First-principles data

1. an O vacancy with added F near the interface of amorphous Al2O3 on amorphous In3GaZn2O8, 5.2 Å into the amorphous Al2O3 from interface 1: HSE06 hybrid DFT (remark: one site in one model; a nearby site is lower; a lower state of another sort isn't counted; a lower structure may be missing; not checked against measurements) binding energy of F relative to a free F atom (positive if bound), Fermi level at the VBM of amorphous In3GaZn2O8 3.29 eV, binding energy with respect to atomic F (positive = exothermic binding) at E_F = E_V + E_g/2 of amorphous In3GaZn2O8 4.42 eV, detachment energy of fluorine as a free atom when the Fermi level lies at the conduction band edge of amorphous In3GaZn2O8 5.55 eV
2. Si(100)(2×1) with two Cl atoms per dimer (one on each Si), etch step Cl2(g) → Cl (on the site's neighbour Si) + Cl (on the site's own Si), with the surface's Si-Si parted (the first reaction of Cl2 near the Si-O back bond of (*O)(*Si)(*SiCl)SiCl; O inserted in one of its back bonds), 1.18 nm² cell: r2SCAN+rVV10 (remark: not checked against measurements) E_ads of the reactant (negative if bound) -0.21 eV, energy of reaction (infinitely separated reactants to product) -2.37 eV
3. amorphous InGaZnO4 (a-InGaZnO4), Zn atom (bonded to 4 O; 3.36 Å from the defect) at an O vacancy holding one H (charge -1; as H on metal; the missing O was bonded to 1 Ga and 2 Zn; nearest metals Ga at 1.8 Å, Zn at 2.1 Å, In at 2.5 Å, Zn at 3.0 Å and Zn at 3.4 Å): LAK on r2SCAN geometries (remark: such values missed their lab check; a learned potential made the glass; metals trap two of the electrons, and in HSE06 such forms are almost never as stable as charge +1; includes a lasting rearrangement of the glass) nuclear quadrupole coupling constant C_Q of ⁶⁷Zn -21.8 MHz
4. bare W(110), tetrakis(tert-butoxo)hafnium adsorbed on a full inhibitor layer of pyridine (bound by pyridine → C5H4N* + ½ H2; 4.7 per nm²), less one molecule per cell,, 1.48 nm² cell: r2SCAN+rVV10 shortest distance from the molecule's Hf to an inhibitor's H 3.33 angstrom, precursor Hf height above the top non-hydrogen atom of the undisturbed layer 3.6 angstrom, sum of the Bader net atomic charges over the adsorbed molecule -0.01 e
5. *NHNH → *NHN + *H over Mo(321): RPBE//rev-vdW-DF2 forward activation barrier from the adsorbed reactant 1.16 eV, E_TS relative to the gas-phase reactant -1.52 eV
6. clean NiAl(110) slab, N atom (bonded to 2 C and Al) of intact adsorbed Al(NMe2)3, coverage 1.08 per nm²: RPBE ΔSCF on r2SCAN+rVV10 geometries (remark: its lab check passed, but had no case like this; the hole is probably overscreened in this small cell) nitrogen 1s electron binding energy below the Fermi level after calibration against a single experimental peak 397.60 eV
7. amorphous SiO2 with 4.1 OH per 100 Å² of surface, reaction O-H* + Ge2H6 → O-GeH2(GeH3)* + H2, 1.45 nm² cell, gas at 10 Pa: transition-state theory on HSE06-D3(BJ)//r2SCAN+rVV10 (remark: not checked against measurements; one patch of a glass that a learned potential made; the slab has a lower form) log10 k_des (k_des in s⁻¹) for the gaseous product at 250 °C 12.5
8. gaseous WF3, name: tungsten trifluoride: PBE0-D3(BJ)//ωB97X-D3(BJ) (remark: not checked against measurements) VDE (anion) 1.19 eV
9. one Pb atom on a free-standing trigonal-prismatic (1H) WSe2 monolayer lacking one Se atom in the upper face and the Se atom directly beneath it: rev-vdW-DF2 on r2SCAN+rVV10 geometries (remark: not checked against measurements) penetration barrier through the sheet from the landing site 3.62 eV
10. *CHF2 → *CF2 + *H over Ir(211): optB88-vdW//rev-vdW-DF2 (remark: not checked against measurements) reaction energy with each species adsorbed separately -0.69 eV
11. layered hexagonal ZnO doped with 50 cat% Mg, held flat, clamped to the wurtzite phase's (0001) plane at +2% biaxial strain, one quasi-random Zn24Mg24O48 cell: DFT (PBEsol) (remark: not checked against measurements) total energy difference with respect to the wurtzite-phase film 73.4 meV per formula unit
12. electron-impact cracking of TeF4 gas to TeF3⁺ + F + 2e⁻: ωB97M-V//ωB97X-D3(BJ) (remark: not checked against measurements) thermodynamic energy threshold E_thr at 0 K 12.82 eV
13. nitrogen-on-oxygen substitutional defect in amorphous indium-gallium-zinc oxide (In:Ga:Zn molar ratio of 2:2:1), at an O site originally bonded to Ga at 1.82 Å, Ga at 1.86 Å, Zn at 1.95 Å: HISS (remark: a learned potential made the glass; not checked against measurements, and a related check on crystals missed; a single hole may be bound too weakly; one site in one model) (+1/0) level's depth below the conduction band minimum 1.48 eV, (0/-1) level's depth below the conduction band minimum 0.23 eV, (+1/0) level relative to the valence band maximum 1.92 eV, (0/-1) level relative to the valence band maximum 3.17 eV
14. NO adlayer on the Mo/Si-terminated (110) surface of tetragonal MoSi2, 1.25 nm² cell: harmonic free energies on RPBE//rev-vdW-DF2 (remark: not checked against measurements; rough, and ignores reactions) θ_eq at 200 °C and 10 Pa NO 6.4 per nm², θ_eq at 300 °C and 10 Pa NO 6.4 per nm², θ_eq at 400 °C and 10 Pa NO 6.4 per nm²
15. gaseous [B(NCO)3]2: PBE0-D3(BJ) closest B-N separation between the central atom and its ligands 1.418 angstrom, longest center-to-ligand B-N distance 1.429 angstrom, IAO partial charge of the central B atom 0.55 e, net Bader charge on the B center 2.33 e, d(M···M), M = central atom 6.014 angstrom
16. wurtzite Al0.67Sc0.33N containing 8.33 at.% boron relative to total cations, (0001) film at -1% biaxial strain, one quasi-random Al28Sc16B4N48 cell, single domain: DFT (PBEsol) (remark: not checked against measurements) piezoelectric tensor component e33 1.93 C m⁻², piezoelectric tensor component e31 -0.84 C m⁻², piezoelectric tensor component e15 -0.31 C m⁻², effective thin-film piezoelectric coefficient e31,f -2.11 C m⁻²